At the SOGGA level, Ir replacing Ni (Ir<sub>Ni</sub>) in FeNiPt<sub>2</sub> (P4/mmm, No. 123) (1 in 8) (remark: doubtful: it includes the strain energy of another functional's geometry) shows a substitutional energy of 0.6 eV.